DFT results

- Zr₄InGaN₂ in P-6m2: r2SCAN meta-GGA resistivity times mean free path along worst axis 79.8 ×10⁻¹⁶ Ω m²
- V5Fe3 in P4/mmm: r2SCAN meta-GGA mean interband ε2 from 800 to 2500 nm 50
- Sc₃WO₇ in C222₁: r2SCAN+U distance to the next valence band of its spin 0.08 eV
- Sc₅Rh₂Al₄ in Pbam: r2SCAN meta-GGA width of hyperbolic range 0.00 eV, mean interband ε2 from 800 to 2500 nm 43